Simulation summary

Calculations on interstitial H near the interface of SiO2 on relaxed Si0.25Ge0.75(001) (1.8 Å into the Si0.25Ge0.75 from interface 2, bonded to 1 Ge + 1 Si at charge +1, bonded to 1 Si at charge -1) with TASK (remark: one site in one model; one charge is only metastable; the same calculation in HSE06 missed its lab check) yield a +1/-1 trap level above the Si₀.₂₅Ge₀.₇₅ valence band edge of -0.02 eV and a 0/-1 trap level above the Si₀.₂₅Ge₀.₇₅ valence band edge of -0.04 eV.